r2SCAN run on InGaZnO4 (amorphous), O atom (bonded to 2 In and 1 Ga; 3.13 Å from the defect) at an O vacancy holding one H (charge -1; as H on metal; the missing O was bonded to 2 In and 1 Zn; nearest metals In at 1.9 Å, Zn at 2.2 Å, In at 2.2 Å, Ga at 3.3 Å and Ga at 3.6 Å) (remark: not checked against measurements; a learned potential made the glass; it may ionize in a larger cell; metals trap two of the electrons, and in HSE06 such forms are almost never as stable as charge +1; includes a lasting rearrangement of the glass; without the cell's charged background, about 0.2 eV higher per unit of positive charge; with the core hole its sign may differ) finished: initial-state O 1s binding-energy shift (relative to its element's mean in the defect-free film) = -0.13 eV, initial-state O 1s binding-energy shift (relative to the same atom without the defect) = -0.20 eV